{"formula": "Ga4Al2P3Sb3", "sg": "Pm", "case": "zinc incorporated on the gallium sublattice (next to 1 P and 3 Sb), 1 in 8", "xc": "r2SCAN", "substitution energy [eV]": 0.38}
{"formula": "LaSc2Al2", "sg": "P4/mbm", "case": "(100) surface, 8.5 Å film", "xc": "GAM", "calculated band gap [eV]": 0.00}
{"formula": "Ta5Co", "sg": "C2/m", "case": "(100) surface, 14.4 Å film", "xc": "HSE06", "calculated band gap [eV]": 0.00}
{"formula": "ZrNbTe4", "sg": "P-3m1", "case": "neutral hydrogen interstitial, 24-atom cell", "xc": "rev-vdW-DF2", "density of states within about 0.4 eV of the Fermi level [states/eV per atom]": 0.474}
{"formula": "PtAl4Si", "sg": "R-3m", "case": "(10-10) surface, 6.1 Å film", "xc": "HSE06", "calculated band gap [eV]": 0.00}
{"formula": "Mg5Pt6Al", "sg": "Immm", "case": "Ni substituting for Pt (13-fold site), 1 in 12", "xc": "HISS", "density of states within about 0.4 eV of the Fermi level [states/eV per atom]": 0.183}
{"formula": "Zr2Ti2CrN5", "sg": "I4/mmm", "xc": "PBEsol", "density of states within about 0.4 eV of the Fermi level [states/eV per atom]": 0.396, "spin polarisation near the Fermi level [%]": 0.03, "largest spin moment on one atom [μB]": 2.332}
{"formula": "FrNaH2", "sg": "P4/nmm", "case": "(100) surface, 4.5 Å film", "xc": "HSE06", "distance between the film's outermost nuclei [Å]": 2.492, "shortest distance between two atoms [Å]": 2.214}
{"formula": "MgPtAgGa", "sg": "F-43m", "xc": "r2SCAN", "volume [Å³/atom]": 15.8}
{"formula": "Pd2Ni", "sg": "C2/m", "case": "(100) surface, 9.8 Å film", "xc": "HSE06", "remark": "doubtful: it includes the strain energy of another functional's geometry", "surface energy [J/m2]": 1.69}
{"formula": "L12 Ni3In", "case": "platinum incorporated on the nickel sublattice, 1 in 24", "xc": "r2SCAN", "density of states within about 0.4 eV of the Fermi level [states/eV per atom]": 0.734, "spin polarisation near the Fermi level [%]": -51.07, "net spin moment of the cell [μB]": 7.165, "largest spin moment on one atom [μB]": 0.377}
{"formula": "Au6In5Bi", "sg": "R32", "xc": "HSEsol", "calculated band gap [eV]": 0.00}
{"formula": "TaNb2", "sg": "Cmmm", "xc": "HSE06", "remark": "doubtful: it includes the strain energy of another functional's geometry", "formation energy [eV/atom]": 0.00}
{"formula": "K2Cd2F2BrCl3", "sg": "Pm", "xc": "HSE06", "density [g/cm³]": 3.138, "mean distance to the nearest neighbour [Å]": 2.446, "lattice constant a [Å]": 7.515, "lattice constant b [Å]": 4.045, "lattice constant c [Å]": 9.759, "β of the conventional cell [°]": 109.8}
{"formula": "ZrCoCu2", "sg": "I4/mmm", "xc": "r2SCAN", "calculated band gap [eV]": 0.00}
{"formula": "SrNi2Al9", "sg": "P6/mmm", "case": "copper incorporated on the nickel sublattice, 1 in 12", "xc": "HSE06", "density of states within about 0.4 eV of the Fermi level [states/eV per atom]": 0.298}
{"formula": "EuFe4P12", "sg": "Im-3", "case": "chromium incorporated on the iron sublattice, 1 in 8", "xc": "OFR2", "density of states within about 0.4 eV of the Fermi level [states/eV per atom]": 0.533, "spin polarisation near the Fermi level [%]": 40.01, "net spin moment of the cell [μB]": 15.02, "largest spin moment on one atom [μB]": 6.190}
{"formula": "Ti4InGeC2", "sg": "P-6m2", "case": "(11-20) surface, 4.6 Å film", "xc": "r2SCAN", "mean distance to the nearest neighbour [Å]": 2.215, "distance between the film's outermost nuclei [Å]": 3.231, "shortest distance between two atoms [Å]": 1.990}
{"formula": "Mg2InCr3S8", "sg": "R-3m", "case": "P substituting for S (next to 3 Cr and 1 Mg), 1 in 16", "xc": "r2SCAN", "remark": "not the ground state", "substitution energy [eV]": 2.62}
{"formula": "La2PoH4", "sg": "R-3m", "case": "neutral La interstitial, 49-atom cell", "xc": "PBEsol", "net spin moment of the cell [μB]": 1, "largest spin moment on one atom [μB]": 0.091}
{"formula": "ZrNi4Ga", "sg": "F-43m", "case": "lead incorporated on the gallium sublattice, 1 in 4", "xc": "MS0", "substitution energy [eV]": 1.30}
{"formula": "Co7Pd4Ni3", "sg": "P3m1", "case": "Zn substituting for Co (site 1 of 7), 14.3% Zn", "xc": "r2SCAN", "density of states within about 0.4 eV of the Fermi level [states/eV per atom]": 0.863, "spin polarisation near the Fermi level [%]": -60.11, "net spin moment of the cell [μB]": 14.39, "largest spin moment on one atom [μB]": 2.055}
{"formula": "LiSnBr3", "sg": "P21/m", "case": "(010) surface, 4.3 Å film", "xc": "HSE06", "calculated smallest direct gap [eV]": 4.285}
{"formula": "PdCuBr6", "sg": "C2/m", "case": "two-dimensional crystal, 2 layers", "xc": "rVV10", "density of states within about 0.2 eV of the Fermi level [states/eV per atom]": 0.271, "spin polarisation near the Fermi level [%]": -2.85, "largest spin moment on one atom [μB]": 0.397}
{"formula": "BaLaAu4", "sg": "I-4m2", "case": "(100) surface, 6.3 Å film", "xc": "r2SCAN", "remark": "doubtful: the cell's symmetry or starting geometry may have kept it from a lower structure", "surface energy [J/m2]": 0.83}
{"formula": "V2Mo2C3", "sg": "C2/m", "case": "(001) surface, 15.2 Å film", "xc": "mBEEF", "density of states within about 0.2 eV of the Fermi level [states/eV per atom]": 0.567}
{"formula": "Hf6CuTe2", "sg": "P-62m", "case": "(10-10) surface, 19.5 Å film", "xc": "PBEsol", "work function [eV]": 3.79}
{"formula": "Na2NiCrF7", "sg": "Imma", "case": "neutral Ni-on-Cr antisite, 44-atom cell, from the pure elements", "xc": "PBEsol", "remark": "not the ground state", "formation energy [eV]": 3.77}
{"formula": "HfNiGa", "sg": "P-62m", "case": "(10-10) surface, 17.6 Å film", "xc": "optB88-vdW", "work function [eV]": 4.22}
{"formula": "Zr3TiNb2Sn2Pb", "sg": "Amm2", "xc": "HSE06", "density of states within about 0.4 eV of the Fermi level [states/eV per atom]": 0.638, "energy of mixing from Zr3Ti3Sn2Pb and Zr3Nb3Sn2Pb in the P-62m structure [meV/atom]": -21.30}
{"formula": "Al4Se5S", "sg": "Cm", "xc": "PBEsol", "remark": "doubtful: it relaxed to a cell whose proportions differ from the given one's by over 8%", "mean electron effective mass [m_e]": 0.36}
{"formula": "Ca3ZnCd3", "sg": "Imm2", "xc": "r2SCAN", "transverse speed of sound in a polycrystal [km/s]": 1.954, "elastic Debye temperature [K]": 216.2}